{"compound": "hexagonal LiHg₃", "space_group": "P6₃/mmc, No. 194", "system": "at a (0001) biaxial strain of +1.2%", "method": "PBEsol", "density of electronic states g(E) within roughly 0.4 eV on either side of the Fermi level [states/eV per atom]": 0.290}
{"compound": "trigonal NbWS₃Se", "space_group": "P3m1, No. 156", "system": "neutral tungsten vacancy defect, 24-atom simulation cell", "method": "LDA", "density of electronic states g(E) within roughly 0.4 eV on either side of the Fermi level [states/eV per atom]": 0.629}
{"compound": "NbMo2CN2", "space_group": "P3m1", "method": "rVV10", "density of electronic states g(E) within roughly 0.4 eV on either side of the Fermi level [states/eV per atom]": 0.309}
{"compound": "HfZrN2", "space_group": "P-3m1", "system": "Bi substituting for Zr, 1 in 8", "method": "LDA", "density of electronic states g(E) within roughly 0.4 eV on either side of the Fermi level [states/eV per atom]": 0.255}
{"compound": "cubic Rb₂KVF₆", "space_group": "Fm3̄m, No. 225", "system": "oxygen on the fluorine site, x_O = 16.7%", "method": "RPBE", "density of electronic states g(E) within roughly 0.4 eV on either side of the Fermi level [states/eV per atom]": 0.040, "degree of spin polarisation around EF [%]": 99.79, "total magnetic moment per cell [μ_B]": 1, "maximum spin magnetic moment on a single atom [μ_B]": 0.707}
{"compound": "orthorhombic Nb₂MoN₃", "space_group": "Cmcm, No. 63", "system": "neutral carbon in an interstitial position, 36-atom simulation cell", "method": "PBEsol", "density of electronic states g(E) within roughly 0.4 eV on either side of the Fermi level [states/eV per atom]": 0.318}
{"compound": "cubic titanium (Ti)", "space_group": "Fm3̄m, No. 225", "method": "BLYP", "density of electronic states g(E) within roughly 0.4 eV on either side of the Fermi level [states/eV per atom]": 1.732}
{"compound": "rhombohedral nickel monoaluminide (NiAl)", "space_group": "R3̄m, No. 166", "system": "neutral aluminum vacancy defect, +1.6% biaxial strain in the (0001) plane (cubic {111}), 32-atom supercell", "method": "PBE", "density of electronic states g(E) within roughly 0.4 eV on either side of the Fermi level [states/eV per atom]": 0.556}
{"compound": "orthorhombic VW₂NbS₈", "space_group": "Pmm2, No. 25", "system": "neutral vanadium-on-tungsten antisite defect (site 2 of 2), 24-atom simulation cell", "method": "LDA", "density of electronic states g(E) within roughly 0.4 eV on either side of the Fermi level [states/eV per atom]": 0.508, "total magnetic moment per cell [μ_B]": 0.001, "maximum spin magnetic moment on a single atom [μ_B]": 0.000}
{"compound": "orthorhombic WNbV₂O₈", "space_group": "Pmmm, No. 47", "method": "PBE", "density of electronic states g(E) within roughly 0.4 eV on either side of the Fermi level [states/eV per atom]": 0.488, "degree of spin polarisation around EF [%]": 57.75, "maximum spin magnetic moment on a single atom [μ_B]": 1.746}
{"compound": "trigonal HfTiSe₂Te₂", "space_group": "P3m1, No. 156", "system": "antimony on the tellurium site (next to 3 Ti), 1 of 8 replaced", "method": "optB86b-vdW", "density of electronic states g(E) within roughly 0.4 eV on either side of the Fermi level [states/eV per atom]": 0.398}
{"compound": "gold (Au)", "method": "PBE", "density of electronic states g(E) within roughly 0.4 eV on either side of the Fermi level [states/eV per atom]": 0.318, "directionally averaged bare plasma frequency [eV]": 8.964, "mean ρ0 × λ over crystal directions [10⁻¹⁶ Ω m²]": 8.373, "measured": "plasma energy 9 eV (approximate, Drude plasma energy)"}
{"compound": "rhombohedral GaAl₆", "space_group": "R3̄m, No. 166", "system": "germanium on the aluminum site (site 2 of 3), 1 of 24 replaced", "method": "PBEsol", "remark": "doubtful", "density of electronic states g(E) within roughly 0.4 eV on either side of the Fermi level [states/eV per atom]": 0.368}
{"compound": "hexagonal La₃Y", "space_group": "P6₃/mmc, No. 194", "method": "PBE", "density of electronic states g(E) within roughly 0.4 eV on either side of the Fermi level [states/eV per atom]": 1.773}
{"compound": "AgScBr4", "space_group": "R-3m", "system": "neutral Ag vacancy, 24-atom cell", "method": "PBE+D3(BJ)", "density of electronic states g(E) within roughly 0.4 eV on either side of the Fermi level [states/eV per atom]": 0.818}
{"compound": "FeI2", "system": "Ga substituting for Fe in a sheet, under +0.5% of biaxial strain in its plane, 25% Ga", "method": "WC", "remark": "not the ground state; doubtful: the average over energy may be far from the value at the Fermi level itself, and can even change the other way", "density of electronic states g(E) within roughly 0.4 eV on either side of the Fermi level [states/eV per atom]": 0.835}
{"compound": "orthorhombic ZrTiN₂", "space_group": "Cmmm, No. 65", "method": "PBEsol", "density of electronic states g(E) within roughly 0.4 eV on either side of the Fermi level [states/eV per atom]": 0.390}
{"compound": "PtCo2Si6", "space_group": "Immm", "system": "neutral Pt interstitial, 36-atom cell", "method": "r²SCAN", "density of electronic states g(E) within roughly 0.4 eV on either side of the Fermi level [states/eV per atom]": 0.207}
{"compound": "rock-salt indium mononitride", "system": "neutral nitrogen vacancy defect, 32-atom simulation cell", "method": "PBE+D3(BJ)", "remark": "doubtful", "density of electronic states g(E) within roughly 0.4 eV on either side of the Fermi level [states/eV per atom]": 0.085}
{"compound": "monoclinic Hf₃Zr₂N₅", "space_group": "C2/m, No. 12", "system": "neutral nitrogen self-interstitial, 30-atom simulation cell", "method": "PBEsol", "density of electronic states g(E) within roughly 0.4 eV on either side of the Fermi level [states/eV per atom]": 0.258}
{"compound": "monoclinic GeSi₄C₄Sn", "space_group": "Cm, No. 8", "system": "indium on the silicon site (site 1 of 4), 1 of 12 replaced", "method": "LAK", "remark": "doubtful", "density of electronic states g(E) within roughly 0.4 eV on either side of the Fermi level [states/eV per atom]": 0.034}
{"compound": "monoclinic Mn₃FePt₅Ni₇", "space_group": "P2, No. 3", "method": "PBEsol", "density of electronic states g(E) within roughly 0.4 eV on either side of the Fermi level [states/eV per atom]": 0.868, "degree of spin polarisation around EF [%]": 2.26, "maximum spin magnetic moment on a single atom [μ_B]": 3.367, "ΔE_mix vs. Cmm2 Fe₄Pt₅Ni₇ and Cmm2 Mn₄Pt₅Ni₇ [meV per atom]": -6.362}
{"compound": "cubic Re₃MoO₁₂", "space_group": "Im3̄m, No. 229", "system": "neutral oxygen vacancy defect (next to 1 Mo and 1 Re), 32-atom simulation cell", "method": "LDA", "remark": "doubtful", "density of electronic states g(E) within roughly 0.4 eV on either side of the Fermi level [states/eV per atom]": 0.251}
{"compound": "rhombohedral PtAuZn₂Ge₂", "space_group": "R3m, No. 160", "system": "gallium on the germanium site (next to 1 Au, 3 Pt and 6 Zn), 1 of 8 replaced", "method": "PBE", "density of electronic states g(E) within roughly 0.4 eV on either side of the Fermi level [states/eV per atom]": 0.379}